DFT results

Pn-3m SiC2N4(100) on P63mc CuI(10-10)
functional: r2SCAN+rVV10 with HSE06 band edges
valence offset (film less substrate): -1.87 eV
conduction offset (film less substrate): 1.10 eV